Relaxed structures from a DFT study of these cases:
- a 2-atom W cluster on α-cristobalite SiO2(101) with 4.9 Si-CH3 per nm²
- a single W adatom on α-cristobalite SiO2(101) with 4.9 Si-CH3 per nm²
- a 3-atom W cluster on α-cristobalite SiO2(101) with 4.9 Si-CH3 per nm²
- a 4-atom W cluster on α-cristobalite SiO2(101) with 4.9 Si-CH3 per nm²
- a 5-atom W cluster on α-cristobalite SiO2(101) with 4.9 Si-CH3 per nm²
- a 6-atom W cluster on α-cristobalite SiO2(101) with 4.9 Si-CH3 per nm²

They can include metastable forms and reference structures, such as a clean host or a free molecule. Learned potentials proposed many of the starting structures, and made any amorphous part.

A slab (C8H32O56Si32W2), relaxed in r2SCAN+rVV10 with the first 40 atoms held:
130
Lattice="12.8567 0 0 -2.0524 12.6918 0 0 0 27.8" pbc="T T F"
H 7.08 2.814 2
H 3.353 5.987 2
H -0.375 9.16 2
H 8.755 12.333 2
H 1.73 0.184 2.474
H 10.859 3.357 2.474
H 7.132 6.53 2.474
H 3.405 9.703 2.474
O 5.86 1.102 3.332
O 2.133 4.275 3.332
O 11.262 7.448 3.332
O 7.535 10.621 3.332
Si 6.589 2.542 3.355
Si 2.862 5.715 3.355
Si -0.866 8.888 3.355
Si 8.264 12.061 3.355
Si 2.254 0.294 3.843
O 9.266 0.518 3.774
Si 11.383 3.467 3.843
O 5.539 3.691 3.774
Si 7.656 6.64 3.843
O 1.812 6.864 3.774
Si 3.929 9.813 3.843
O 10.942 10.037 3.774
O 0 2.816 3.898
O 9.129 5.989 3.898
O 5.402 9.162 3.898
O 1.675 12.335 3.898
Si 5.232 0.017 4.345
O 2.383 1.84 4.29
Si 1.505 3.19 4.345
O 11.512 5.013 4.29
Si 10.634 6.363 4.345
O 7.785 8.186 4.29
Si 6.907 9.536 4.345
O 4.058 11.359 4.29
O 7.806 2.577 4.414
O 4.078 5.75 4.414
O 0.351 8.923 4.414
O 9.48 12.096 4.414
Si 5.375 4.895 4.838
Si 1.648 8.066 4.849
Si 10.774 11.233 4.834
Si 9.101 1.718 4.853
O 10.406 2.671 4.865
O 6.681 5.847 4.863
O 2.954 9.02 4.863
O -0.774 12.179 4.859
O 5.225 0.645 5.834
O 1.611 3.851 5.817
O 10.681 6.969 5.846
O 6.974 10.171 5.828
O 5.168 4.306 6.32
O 10.554 10.57 6.293
O 8.897 1.15 6.36
O 1.444 7.512 6.351
O 0.222 2.293 7.338
Si 1.05 3.664 7.319
Si 6.397 9.949 7.311
Si 4.723 0.469 7.354
Si 10.18 6.84 7.373
O 5.585 8.564 7.361
O 9.317 5.482 7.521
O 1.912 11.745 7.509
O 0.063 4.891 7.663
O 9.305 8.157 7.722
Si -1.628 10.919 7.711
O 5.402 11.173 7.66
O 11.081 0.744 7.791
Si 9.61 1.372 7.797
O 3.734 1.661 7.785
O 7.276 3.851 7.842
Si 5.818 4.537 7.778
Si 2.079 7.702 7.827
O -1.374 12.489 7.837
O 3.536 7.012 7.878
O -0.221 10.148 7.88
O 5.991 6.105 8.137
O 9.674 2.931 8.201
O 2.226 9.265 8.233
O 6.024 0.567 8.328
Si 12.615 1.075 8.307
O 2.233 3.675 8.428
Si 8.742 4.253 8.413
O 11.392 6.842 8.439
Si 5.038 7.403 8.353
O 7.58 9.965 8.41
Si 1.268 10.566 8.42
Si 5.199 12.316 8.779
O 8.653 0.53 8.893
Si 3.559 2.853 8.884
O 4.839 3.854 8.855
Si -0.151 5.975 8.851
O 1.117 6.989 8.909
Si 8.968 9.264 8.857
O 10.144 10.462 8.89
C 0.005 1.138 10.092
C 5.05 7.918 10.123
H 1.086 1.053 10.242
C 8.654 4.687 10.202
C 1.105 11.07 10.187
H 4.207 8.58 10.332
H 4.045 10.872 10.336
H 0.258 11.756 10.289
H 7.793 5.332 10.392
H 5.964 8.443 10.406
C 4.85 11.606 10.442
H 11.731 4.401 10.462
C -0.356 5.174 10.492
H 9.548 5.207 10.55
C 8.91 8.516 10.532
H 12.495 2.009 10.632
C 3.518 2.247 10.621
H 8.193 7.693 10.56
H 1.985 11.576 10.585
W 9.631 12.038 10.677
H 2.841 1.417 10.804
H 8.54 3.781 10.803
H 0.58 4.693 10.787
H 4.948 7.042 10.768
H 9.892 8.112 10.791
H 0.9 10.199 10.813
W 9.688 0.137 10.879
H 4.529 1.929 10.887
H 5.716 11.085 10.877
H 4.518 12.366 11.153
H 3.243 3.06 11.297
H -0.623 5.897 11.266
H 8.617 9.251 11.29
H 11.001 0.053 12.211

A slab (C8H32O56Si32W3), relaxed in r2SCAN+rVV10 with the first 40 atoms held:
131
Lattice="12.8567 0 0 -2.0524 12.6918 0 0 0 27.8" pbc="T T F"
H 7.08 2.814 2
H 3.353 5.987 2
H -0.375 9.16 2
H 8.755 12.333 2
H 1.73 0.184 2.474
H 10.859 3.357 2.474
H 7.132 6.53 2.474
H 3.405 9.703 2.474
O 5.86 1.102 3.332
O 2.133 4.275 3.332
O 11.262 7.448 3.332
O 7.535 10.621 3.332
Si 6.589 2.542 3.355
Si 2.862 5.715 3.355
Si -0.866 8.888 3.355
Si 8.264 12.061 3.355
Si 2.254 0.294 3.843
O 9.266 0.518 3.774
Si 11.383 3.467 3.843
O 5.539 3.691 3.774
Si 7.656 6.64 3.843
O 1.812 6.864 3.774
Si 3.929 9.813 3.843
O 10.942 10.037 3.774
O 0 2.816 3.898
O 9.129 5.989 3.898
O 5.402 9.162 3.898
O 1.675 12.335 3.898
Si 5.232 0.017 4.345
O 2.383 1.84 4.29
Si 1.505 3.19 4.345
O 11.512 5.013 4.29
Si 10.634 6.363 4.345
O 7.785 8.186 4.29
Si 6.907 9.536 4.345
O 4.058 11.359 4.29
O 7.806 2.577 4.414
O 4.078 5.75 4.414
O 0.351 8.923 4.414
O 9.48 12.096 4.414
Si 9.097 1.718 4.836
Si 5.375 4.892 4.846
Si 1.649 8.066 4.844
Si 10.778 11.24 4.845
O 10.406 2.666 4.87
O 6.68 5.846 4.864
O 2.953 9.021 4.865
O -0.772 12.19 4.865
O 5.282 0.638 5.837
O 1.555 3.835 5.827
O 10.699 6.976 5.84
O 6.958 10.17 5.83
O 8.843 1.107 6.316
O 5.177 4.3 6.332
O 1.452 7.478 6.331
O 10.581 10.656 6.338
O 0.387 2.07 7.334
Si 1.068 3.529 7.337
Si 10.2 6.69 7.347
Si 6.472 9.898 7.339
Si 4.858 0.404 7.374
O 9.44 5.271 7.375
O 5.701 8.487 7.389
O 2.122 11.642 7.506
O 11.082 0.626 7.63
Si 9.616 1.278 7.711
O 3.808 1.538 7.824
O 7.311 3.777 7.804
Si 5.848 4.462 7.794
O 0.003 4.653 7.801
O 3.595 6.952 7.801
Si 2.12 7.611 7.795
O 9.163 7.852 7.776
O -0.089 10.19 7.756
Si -1.574 10.816 7.785
O 5.482 11.086 7.797
O 9.721 2.812 8.185
O 6.015 6.019 8.207
O 6.16 0.527 8.342
Si 12.525 1.01 8.343
Si 8.797 4.146 8.348
O 2.265 9.155 8.26
O -1.476 12.346 8.277
O 2.31 3.607 8.369
O 11.417 6.729 8.41
Si 5.075 7.339 8.352
O 7.729 9.925 8.356
Si 1.377 10.51 8.393
O 1.172 6.828 8.837
Si 9.015 9.069 8.831
O 10.37 9.98 8.849
O 8.779 0.484 8.904
Si 3.596 2.758 8.88
O 4.901 3.727 8.872
Si -0.135 5.867 8.875
Si 5.318 12.282 8.876
H 11.803 2.638 9.935
C 12.159 1.601 10.024
C 8.736 4.661 10.116
C 4.992 7.892 10.11
H 4.145 8.569 10.244
C 1.19 11.019 10.156
H 7.852 5.276 10.297
H 0.361 11.726 10.252
H 9.613 5.237 10.414
H 5.89 8.423 10.429
H 8.051 7.621 10.537
H 2.492 1.458 10.644
C 3.34 2.142 10.592
C -0.304 5.284 10.611
C 8.803 8.415 10.552
H 4.221 10.928 10.579
H 2.081 11.504 10.557
C 5.024 11.667 10.576
W 10.445 0.433 10.686
H 0.142 1.589 10.718
H 8.675 3.783 10.766
H 11.691 4.637 10.773
H 4.845 7.039 10.775
H 0.966 10.154 10.785
H 4.228 1.613 10.948
H 0.587 4.719 10.893
H 9.734 7.97 10.915
H 5.927 11.195 10.978
H 3.148 2.97 11.278
H -0.385 6.137 11.289
H 8.422 9.105 11.344
W 9.453 11.06 11.342
H 4.756 12.48 11.254
H 9.354 1.145 11.953
W 8.45 12.352 12.832

A slab (C8H32O56Si32W4, net moment 2 μB), relaxed in r2SCAN+rVV10 with the first 40 atoms held:
132
Lattice="12.8567 0 0 -2.0524 12.6918 0 0 0 27.8" pbc="T T F"
H 7.08 2.814 2
H 3.353 5.987 2
H -0.375 9.16 2
H 8.755 12.333 2
H 1.73 0.184 2.474
H 10.859 3.357 2.474
H 7.132 6.53 2.474
H 3.405 9.703 2.474
O 5.86 1.102 3.332
O 2.133 4.275 3.332
O 11.262 7.448 3.332
O 7.535 10.621 3.332
Si 6.589 2.542 3.355
Si 2.862 5.715 3.355
Si -0.866 8.888 3.355
Si 8.264 12.061 3.355
Si 2.254 0.294 3.843
O 9.266 0.518 3.774
Si 11.383 3.467 3.843
O 5.539 3.691 3.774
Si 7.656 6.64 3.843
O 1.812 6.864 3.774
Si 3.929 9.813 3.843
O 10.942 10.037 3.774
O 0 2.816 3.898
O 9.129 5.989 3.898
O 5.402 9.162 3.898
O 1.675 12.335 3.898
Si 5.232 0.017 4.345
O 2.383 1.84 4.29
Si 1.505 3.19 4.345
O 11.512 5.013 4.29
Si 10.634 6.363 4.345
O 7.785 8.186 4.29
Si 6.907 9.536 4.345
O 4.058 11.359 4.29
O 7.806 2.577 4.414
O 4.078 5.75 4.414
O 0.351 8.923 4.414
O 9.48 12.096 4.414
Si 9.103 1.72 4.841
Si 5.373 4.893 4.845
Si 1.649 8.065 4.841
Si 10.778 11.246 4.845
O 10.407 2.673 4.865
O 6.681 5.845 4.864
O 2.953 9.019 4.865
O -0.766 12.183 4.868
O 5.269 0.618 5.848
O 1.545 3.847 5.824
O 10.715 6.943 5.843
O 6.949 10.16 5.84
O 8.897 1.101 6.314
O 5.152 4.302 6.326
O 1.425 7.467 6.317
O 10.559 10.723 6.369
O 0.395 2.003 7.225
Si 1.037 3.493 7.317
Si 10.18 6.709 7.341
O 5.695 8.419 7.335
Si 6.419 9.856 7.333
Si 4.751 0.343 7.351
O 1.96 11.598 7.391
O 9.342 5.34 7.45
O 9.223 7.972 7.652
O 11.049 0.662 7.799
Si 9.565 1.288 7.773
O 3.713 1.49 7.793
O 7.269 3.761 7.801
Si 5.804 4.434 7.798
O -0.044 4.595 7.815
O 3.562 6.95 7.792
Si 2.081 7.587 7.786
Si -1.658 10.848 7.835
O 5.377 11 7.796
O -0.204 10.177 7.882
O 9.686 2.844 8.17
O 5.958 5.981 8.254
Si 5.044 7.322 8.342
O 2.183 9.134 8.254
O 5.982 0.384 8.408
Si 12.505 1.117 8.383
O 2.261 3.563 8.372
Si 8.74 4.147 8.376
O 11.396 6.717 8.403
O 7.634 9.884 8.408
Si 1.316 10.498 8.395
O -1.608 12.342 8.489
O 8.615 0.487 8.812
O 4.856 3.662 8.846
O 1.151 6.772 8.813
Si 5.245 12.236 8.84
Si 3.546 2.703 8.868
Si -0.171 5.834 8.871
Si 8.919 9.003 8.856
O 10.213 10.07 8.924
H 11.866 2.915 9.764
C 12.471 2.016 9.95
C 4.955 7.946 10.073
H 4.219 8.751 10.134
C 1.279 11.067 10.147
H 0.629 2.351 10.195
C 8.651 4.547 10.173
H 8.036 7.266 10.278
H 0.408 11.702 10.335
H 7.725 5.07 10.418
C 8.728 8.097 10.435
H 5.909 8.331 10.436
H 2.162 11.647 10.416
H 9.482 5.164 10.515
C 3.343 2.086 10.587
C -0.358 5.363 10.64
C 5.121 11.655 10.594
H 2.541 1.353 10.688
H 8.673 3.613 10.742
H 4.635 7.15 10.749
H 9.693 7.679 10.734
W 9.947 11.5 10.677
H 1.21 10.215 10.827
H 5.944 10.948 10.82
H 4.212 11.098 10.823
H 4.271 1.617 10.921
H 11.605 4.778 10.853
H 0.507 4.791 10.98
H -0.405 6.281 11.232
H 8.374 8.734 11.244
H 3.128 2.911 11.271
H 5.155 12.51 11.283
W 11.592 1.091 11.724
W 7.804 12.163 11.668
H 9.742 1.442 11.773
W 9.692 11.685 12.988

A slab (C8H32O56Si32W5), relaxed in r2SCAN+rVV10 with the first 40 atoms held:
133
Lattice="12.8567 0 0 -2.0524 12.6918 0 0 0 27.8" pbc="T T F"
H 7.08 2.814 2
H 3.353 5.987 2
H -0.375 9.16 2
H 8.755 12.333 2
H 1.73 0.184 2.474
H 10.859 3.357 2.474
H 7.132 6.53 2.474
H 3.405 9.703 2.474
O 5.86 1.102 3.332
O 2.133 4.275 3.332
O 11.262 7.448 3.332
O 7.535 10.621 3.332
Si 6.589 2.542 3.355
Si 2.862 5.715 3.355
Si -0.866 8.888 3.355
Si 8.264 12.061 3.355
Si 2.254 0.294 3.843
O 9.266 0.518 3.774
Si 11.383 3.467 3.843
O 5.539 3.691 3.774
Si 7.656 6.64 3.843
O 1.812 6.864 3.774
Si 3.929 9.813 3.843
O 10.942 10.037 3.774
O 0 2.816 3.898
O 9.129 5.989 3.898
O 5.402 9.162 3.898
O 1.675 12.335 3.898
Si 5.232 0.017 4.345
O 2.383 1.84 4.29
Si 1.505 3.19 4.345
O 11.512 5.013 4.29
Si 10.634 6.363 4.345
O 7.785 8.186 4.29
Si 6.907 9.536 4.345
O 4.058 11.359 4.29
O 7.806 2.577 4.414
O 4.078 5.75 4.414
O 0.351 8.923 4.414
O 9.48 12.096 4.414
Si 9.102 1.72 4.842
Si 5.375 4.892 4.843
Si 1.647 8.064 4.845
Si 10.774 11.239 4.844
O 10.407 2.674 4.864
O 6.68 5.847 4.866
O 2.955 9.013 4.865
O -0.775 12.188 4.867
O 5.309 0.694 5.814
O 1.558 3.801 5.841
O 10.699 6.977 5.837
O 6.931 10.142 5.845
O 8.899 1.121 6.322
O 5.161 4.3 6.326
O 1.44 7.463 6.331
O 10.536 10.662 6.338
O 2.002 11.625 7.204
Si 4.762 0.378 7.3
Si 10.162 6.729 7.333
Si 6.407 9.898 7.35
O 0.192 2.222 7.426
Si 1.031 3.599 7.352
O 9.377 5.327 7.395
O 5.674 8.464 7.434
O 0.101 4.859 7.737
O 9.147 7.939 7.695
O -0.13 10.198 7.696
O 11.005 0.61 7.845
Si 9.544 1.294 7.792
O 3.698 1.506 7.757
O 7.286 3.779 7.815
Si 5.813 4.438 7.795
Si 2.092 7.665 7.793
Si -1.586 10.87 7.762
O 5.392 11.067 7.783
O 3.535 6.945 7.867
O 9.709 2.852 8.199
O 5.95 5.989 8.243
O 2.288 9.223 8.159
O -1.471 12.419 8.177
Si 1.362 10.566 8.264
O 5.954 0.409 8.398
Si 12.482 1.037 8.38
O 2.253 3.575 8.414
Si 8.768 4.168 8.357
O 11.353 6.786 8.419
Si 5.031 7.322 8.395
O 7.661 9.968 8.387
O 8.563 0.564 8.843
O 4.863 3.658 8.84
Si 8.961 9.103 8.791
Si 3.552 2.701 8.851
Si -0.167 5.979 8.886
O 1.083 7.048 8.916
O 10.296 10.087 8.857
Si 5.219 12.273 8.864
H 0.74 12.083 9.867
C 1.339 11.163 9.971
C 8.688 4.693 10.123
C 12.43 1.514 10.157
C 4.965 7.86 10.156
H 2.361 11.463 10.24
H 7.826 5.346 10.278
H 4.193 8.62 10.294
H 11.483 2.004 10.395
H 0.377 2.197 10.433
H 11.775 4.38 10.481
C -0.379 5.213 10.537
H 9.584 5.223 10.451
H 8.339 7.487 10.496
H 5.911 8.281 10.501
C 8.852 8.453 10.514
C 3.362 2.065 10.572
C 5.078 11.648 10.59
H 2.482 1.427 10.68
H 4.33 10.866 10.712
H 12.519 0.618 10.784
H 4.247 1.486 10.848
H 8.557 3.821 10.768
H 4.715 7.015 10.802
H 0.575 4.825 10.901
H 6.044 11.239 10.899
W 0.522 9.154 10.953
W 11.101 9.686 10.987
H 9.805 8.143 11.093
H 8.285 9.112 11.175
H 3.265 2.893 11.278
H -0.739 5.946 11.261
H 4.833 12.461 11.277
W 0.329 11.271 12.149
H 0.494 7.749 12.17
W 10.925 10.911 13
W -0.078 9.333 13.293

A slab (C8H32O56Si32W6, net moment 2 μB), relaxed in r2SCAN+rVV10 with the first 40 atoms held:
134
Lattice="12.8567 0 0 -2.0524 12.6918 0 0 0 27.8" pbc="T T F"
H 7.08 2.814 2
H 3.353 5.987 2
H -0.375 9.16 2
H 8.755 12.333 2
H 1.73 0.184 2.474
H 10.859 3.357 2.474
H 7.132 6.53 2.474
H 3.405 9.703 2.474
O 5.86 1.102 3.332
O 2.133 4.275 3.332
O 11.262 7.448 3.332
O 7.535 10.621 3.332
Si 6.589 2.542 3.355
Si 2.862 5.715 3.355
Si -0.866 8.888 3.355
Si 8.264 12.061 3.355
Si 2.254 0.294 3.843
O 9.266 0.518 3.774
Si 11.383 3.467 3.843
O 5.539 3.691 3.774
Si 7.656 6.64 3.843
O 1.812 6.864 3.774
Si 3.929 9.813 3.843
O 10.942 10.037 3.774
O 0 2.816 3.898
O 9.129 5.989 3.898
O 5.402 9.162 3.898
O 1.675 12.335 3.898
Si 5.232 0.017 4.345
O 2.383 1.84 4.29
Si 1.505 3.19 4.345
O 11.512 5.013 4.29
Si 10.634 6.363 4.345
O 7.785 8.186 4.29
Si 6.907 9.536 4.345
O 4.058 11.359 4.29
O 7.806 2.577 4.414
O 4.078 5.75 4.414
O 0.351 8.923 4.414
O 9.48 12.096 4.414
Si 9.1 1.721 4.831
Si 5.376 4.894 4.847
Si 1.646 8.066 4.839
Si 10.778 11.237 4.845
O 10.41 2.667 4.87
O 6.683 5.844 4.865
O 2.954 9.015 4.867
O -0.776 12.195 4.865
O 5.311 0.626 5.845
O 1.552 3.786 5.849
O 10.654 6.977 5.848
O 6.968 10.204 5.808
O 8.86 1.112 6.308
O 5.178 4.32 6.342
O 1.412 7.457 6.312
O 10.585 10.633 6.326
O 5.821 8.372 7.254
Si 6.503 9.842 7.307
Si 4.868 0.302 7.367
O 0.33 2.046 7.393
Si 1.076 3.479 7.359
O 9.54 5.199 7.4
Si 10.215 6.67 7.377
O 2.072 11.56 7.36
O 11.027 0.556 7.745
Si 9.553 1.222 7.743
O 3.613 6.936 7.667
O 3.809 1.43 7.839
O 7.327 3.801 7.794
Si 5.845 4.439 7.809
O 0.029 4.607 7.831
Si 2.129 7.571 7.75
O -0.101 10.117 7.767
Si -1.59 10.736 7.787
O 5.418 10.927 7.799
O 9.159 7.754 7.924
Si 5.075 7.337 8.245
O 2.273 9.106 8.231
Si 12.508 0.919 8.326
O 9.668 2.737 8.283
O 5.957 5.977 8.313
O 7.772 9.883 8.293
Si 1.383 10.463 8.33
O -1.479 12.286 8.26
O 6.103 0.32 8.414
O 2.318 3.499 8.393
Si 8.812 4.126 8.369
O 11.494 6.73 8.37
O 8.684 0.349 8.823
O 1.248 6.759 8.829
O 10.36 9.935 8.842
Si 3.624 2.658 8.88
O 4.923 3.63 8.854
Si -0.097 5.85 8.869
Si 9.007 9.033 8.94
Si 5.236 12.026 9.018
H 4.236 9.02 9.739
C 4.866 8.129 9.908
C 12.256 1.437 10.085
C 8.715 4.71 10.115
C 1.319 11.027 10.085
H 11.488 2.212 10.156
H 7.915 5.448 10.208
H 0.624 11.861 10.194
H 5.834 8.426 10.333
H 2.301 11.366 10.437
H 9.637 5.185 10.453
H 0.293 1.816 10.585
C 3.413 2.074 10.613
C -0.3 5.264 10.603
H 4.353 7.485 10.624
H 11.943 0.566 10.7
H 2.551 1.414 10.723
H 11.745 4.543 10.704
C 8.721 8.68 10.708
H 0.98 10.218 10.735
H 8.492 3.879 10.79
H 8.037 7.823 10.836
W 7.586 12.419 10.757
H 4.3 1.515 10.926
H 0.622 4.779 10.933
H 9.672 8.406 11.181
H 3.288 2.917 11.296
H -0.501 6.098 11.278
W 5.21 10.764 11.31
W 7.624 10.264 11.74
W 7.652 0.4 12.011
H 3.114 9.649 12.544
H 4.403 8.445 12.731
C 4.17 9.508 12.824
W 8.061 12.123 13.25
H 8.743 10.461 13.504
W 5.811 11.461 13.664
H 4.17 9.696 13.918
